1. Zn2SnO4 (P4122) with 12.5% Ta substitution for Zn (3.1×10²¹ cm⁻³), r2SCAN cell dimensions of the dopant-free crystal, periodic neutral dopants on 6-coordinate sites with O ligands, local point group 1, spin-orbit effects excluded: r2SCAN (remark: not checked against measurements; its carriers are neither clearly free nor bound) majority-spin VB edge shift (doped − undoped), lowest split level -0.244 eV, spectral weight, lowest split VBM level (majority spin) 13 %, majority-spin VB edge shift (doped − undoped), second-lowest split level -0.122 eV, spectral weight of the second-lowest VBM-derived level (majority spin) 17 %, doping-induced shift of the third-lowest split valence-band-edge level (majority spin) -0.004 eV, spectral weight of the third-lowest level into which the valence band edge splits, majority spin 28 %
2. 3C-SiC (F-43m) with Be on 6.25% of the Si sites (3.0×10²¹ cm⁻³), periodic array of neutral dopants, at the undoped r2SCAN lattice, site symmetry -43m, no spin-orbit coupling: HSE06 on r²SCAN geometries (remark: not checked against measurements; another form is close in energy, and other methods may prefer it; its carriers are neither clearly free nor bound; the valence band edge is ill-defined) energy of the lowest minority-spin VBM-derived level relative to the undoped VBM -0.474 eV, spectral weight of the lowest sublevel of the split VB edge for minority spin 30 %, minority-spin VB edge shift (doped − undoped), second-lowest split level 0.828 eV, spectral weight of the 2nd-lowest sublevel of the split VB edge for minority spin 69 %
3. InGaZnO4 (R3m) with I on 6.25% of the O sites (3.1×10²¹ cm⁻³), crystal with Ga and Zn in separate layers, periodic array of neutral dopants, site beside 1 Ga and 3 Zn, at the undoped r2SCAN lattice, no spin-orbit coupling: HSE06 on r²SCAN geometries (remark: not checked against measurements; the structure may be peculiar to so small a cell; its carriers are neither clearly free nor bound; the valence band edge is ill-defined) valence band edge shift due to doping (lowest split component) -0.403 eV, lowest-sublevel spectral weight of the split valence band edge E_v 19 %, energy of the second-lowest VBM-derived level in the doped crystal relative to the undoped VBM 0.367 eV, SW of the 2nd-lowest VBM sublevel 30 %
4. MgZnO2 (Pmc21) with Nb on 3.12% of the Mg sites (6.6×10²⁰ cm⁻³), ordered alloy, periodic array of neutral dopants, at the undoped r2SCAN lattice, no spin-orbit coupling: LAK on r²SCAN geometries (remark: not checked against measurements) majority-spin VB edge shift (doped − undoped), lowest split level -0.046 eV, spectral weight, lowest split VBM level (majority spin) 29 %, majority-spin VB edge shift (doped − undoped), second-lowest split level 0.012 eV, spectral weight of the second-lowest VBM-derived level (majority spin) 60 %
5. AlN:Te (P6_3mc, N_Te = 6.7×10²⁰ cm⁻³, substitutional on 1.39% of the N sublattice), neutral dopant array, unrelaxed cell (undoped r2SCAN lattice), site symmetry m, SOC off: LAK on r²SCAN geometries (remark: not checked against measurements) energy of the lowest minority-spin VBM-derived level relative to the undoped VBM -0.102 eV, spectral weight of the lowest sublevel of the split VB edge for minority spin 79 %, minority-spin VB edge shift (doped − undoped), second-lowest split level 0.570 eV, spectral weight of the 2nd-lowest sublevel of the split VB edge for minority spin 16 %
6. InGaZnO4 (space group R3m) doped with 1.4×10²¹ cm⁻³ Mn on 11.1% of the Zn sites, crystalline, Ga and Zn in distinct layers, ordered neutral dopants, lattice constants fixed at pristine r2SCAN values, SOC neglected: LAK on r²SCAN geometries (remark: not checked against measurements; the valence band edge is ill-defined) majority-spin VB edge shift (doped − undoped), lowest split level -0.193 eV, spectral weight, lowest split VBM level (majority spin) 64 %, majority-spin VB edge shift (doped − undoped), second-lowest split level 1.305 eV, spectral weight of the second-lowest VBM-derived level (majority spin) 27 %
7. 4H-SiC (P63mc) with a substitutional Mn concentration of 3.0×10²¹/cm³ (6.25% of Si lattice sites), neutral dopant in a periodic supercell, quasi-cubic site with 4 C neighbors, undoped r2SCAN lattice parameters, 3m site symmetry, without SOC: HSE06 on r²SCAN geometries (remark: not checked against measurements; another form is close in energy, and other methods may prefer it) majority-spin VB edge shift (doped − undoped), lowest split level -0.198 eV, spectral weight, lowest split VBM level (majority spin) 75 %, majority-spin VB edge shift (doped − undoped), second-lowest split level 2.326 eV, spectral weight of the second-lowest VBM-derived level (majority spin) 11 %
8. MgZnO2(Pmc21):Zr_Mg 12.5%, 2.6×10²¹ cm⁻³, chemically ordered alloy, supercell of neutral dopants, lattice constants from undoped r2SCAN, m dopant site, SOC not included: LAK on r²SCAN geometries (remark: not checked against measurements; the host is distorted throughout the cell; another form is close in energy, and other methods may prefer it) valence band edge shift due to doping (lowest split component) -0.437 eV, lowest-sublevel spectral weight of the split valence band edge E_v 31 %, energy of the second-lowest VBM-derived level in the doped crystal relative to the undoped VBM -0.023 eV, SW of the 2nd-lowest VBM sublevel 43 %